PBEsol+DMFT predicts that tetragonal barium cobalt carbide BaCo2C2 in I4/mmm has a maximum PM-phase persistent d-shell moment of 0.030 Bohr magnetons, a largest instantaneous d-shell moment m_inst of 1.437 Bohr magnetons and a quasiparticle mass enhancement of 1.154.
PBEsol+DMFT gives La2NiO2 in I4/mmm (remark: doubtful: the cell's symmetry or starting geometry may have kept it from a lower structure) a maximum PM-phase persistent d-shell moment of 0.752 Bohr magnetons, a largest instantaneous d-shell moment m_inst of 1.069 Bohr magnetons and a quasiparticle mass enhancement of 4.763.